Calculated properties

crystal  symmetry  method  bulk modulus [GPa]
CrCuO8P2  P2_1/m  r2SCAN+U  79
MoN4Ti3  Pm-3m  r2SCAN meta-GGA  312
KLaO3Pd  C2/m  r2SCAN meta-GGA  78
Ca2Ag12Al5  R-3m  r2SCAN meta-GGA  87
Cu2Pd8Te  C2/m  r2SCAN meta-GGA  164
Ti2Nb5Mo4  C2/m  r2SCAN meta-GGA  184
Al5LaPt2  Immm  r2SCAN meta-GGA  108
eta-NNi2Ti4  -  r2SCAN meta-GGA  195